First-principles data

cyclo[C(CC)CHCHC(CO)CHCH] adsorbed on Ru(10-11) was studied in rev-vdW-DF2, where its shortest adsorbate-to-substrate C–Ru bond distance equals 2.03 Å, its shortest adsorbate-to-substrate O–Ru bond distance equals 2.13 Å, its longest C-C bond length in the adsorbate equals 1.47 Å and its intramolecular C–O bond length of the adsorbed species equals 1.36 Å.
The reaction Si3H8(g) + H* → SiH3* + Si2H6(g) (exchange with a surface group; the molecule's Si atom gives one of its own H atoms to the leaving group, and takes the surface's) at a surface Si atom on H/Si(001)-(2×1) with ε∥ = +3.0% (surface cell area 2.51 nm²) was studied in transition-state theory on HSE06-D3(BJ)//r2SCAN+rVV10 (remark: not checked against measurements), where its log10 of the rate coefficient in s⁻¹ for crossing the barrier out of the adsorbed state at 800 °C equals 4.0 and its log10 of the rate coefficient in s⁻¹ for crossing the barrier out of the adsorbed state at 1000 °C equals 5.4.